Simulation summary

Crystal & Symmetry & System & Method & Remark & Substitution energy E_sub [eV] \\
\hline
titanium(IV) sulfide & I4_1/amd, No. 141 & Ru dopant on a Ti site, on 1 of 8 sublattice sites & vdW-DF2 & - & 3.51 \\
C2TaTi3 & R-3m, No. 166 & B dopant on a C site (next to 6 Ti), on 1 of 8 sublattice sites & SOGGA & doubtful: it includes the strain energy of another functional's geometry & 1.12 \\
Br4Cl2TeTl2 & C2/m, No. 12 & Cd dopant on a Tl site, on 1 of 8 sublattice sites & DFT (r2SCAN) & - & 1.39 \\
O6PtSr2Ti & I4/m, No. 87 & Ga dopant on a Pt site, on 1 of 4 sublattice sites & DFT (r2SCAN) & - & -3.12 \\
Cu2HgSe4Si & Pmn2_1, No. 31 & Sb dopant on a Hg site, on 1 of 4 sublattice sites & DFT (LDA) & doubtful: it includes the strain energy of another functional's geometry & 1.56 \\
AgIn3Ir2Y3 & P31m, No. 157 & Zn dopant on an Ir site, on 1 of 6 sublattice sites & DFT (r2SCAN) & - & 0.45 \\
PPd5Zn & P4/mmm, No. 123 & As dopant on a P site, on 1 of 4 sublattice sites & PET-OMat-S (machine-learned potential) & - & 0.65 \\
titanium monosilicide & Cmmm, No. 65 & Zr dopant on a Ti site, on 1 of 16 sublattice sites & DFT (PBEsol) & - & 0.18 \\